Simulation summary

At the rVV10 level, CBrAs (R3m) shows a volume of 28.5 Å³/atom.
According to HSE06, CdMnSi (P4/nmm) (remark: not the ground state) has a volume of 18.6 Å³/atom.